Simulation summary

When Sr2CaSe3 (No. 164) is calculated with HLE17, the mean electron effective mass is 0.48 electron masses.
When SrCu2Te2 (No. 139) is calculated with r2SCAN+D3(BJ), the mean electron effective mass is 0.24 electron masses.
When CdGeIn4O8 (R3m) is calculated with PBEsol (remark: doubtful: the gap is so narrow that the bands may be inverted), the mean electron effective mass is 0.83 electron masses.
When Cu2ZnHfSe4 (No. 82) is calculated with r2SCAN+SOC, the mean electron effective mass is 0.55 electron masses.